Calculated properties

formula	space group	system	functional	length of the most stretched Hf–N bond at 12.5% tensile strain [Å]	length of the most stretched Hf–N bond at 15% tensile strain [Å]	length of the most stretched Hf–N bond at 17.5% tensile strain [Å]
HfN	Fm3̄m, No. 225	in tension along [110], other stresses relaxed	DFT-r2SCAN	2.365	2.390	2.418